r2SCANh gives rhombohedral NdCrOS in R-3m an energy of formation of -2.3 eV/atom.
DFT (PBE) gives cubic LiLaPdPb in F-43m an energy of formation of -0.6 eV/atom.
r2SCAN meta-GGA predicts that rhombohedral Co9Ga8Ge2 in R-3m has an energy of formation of -0.1 eV/atom.
DFT (PBE) predicts that RhPd2Pt5 in I4/mmm has an energy of formation of 0.0 eV/atom.
r2SCAN meta-GGA gives monoclinic Ga(OH)F2 in C2/c an energy of formation of -2.2 eV/atom.
DFT (PBE) predicts that orthorhombic CuSiNS in Pca2_1 has an energy of formation of -0.6 eV/atom.
In experiments on GeF2 (P212121), the formation enthalpy is -157.35 kcal/mol (298 K). r2SCAN+rVV10 gives orthorhombic germanium difluoride in Pnma an energy of formation of -2.2 eV/atom.
DFT (PBE) gives triclinic Li5Co2Cr3O10 in P-1 an energy of formation of -1.8 eV/atom.
DFT (PBE) predicts that cubic Ag3MnO4 in P-43n has an energy of formation of -0.7 eV/atom.
r2SCAN+rVV10 predicts that trigonal Mn4CuBi4 in P-3m1 has an energy of formation of 0.0 eV/atom.
r2SCAN meta-GGA predicts that tetragonal TiNb2Zn in P4_2/mmc has an energy of formation of -0.1 eV/atom.
r2SCAN+rVV10 gives NdPbSb3 in Aem2 an energy of formation of -0.6 eV/atom.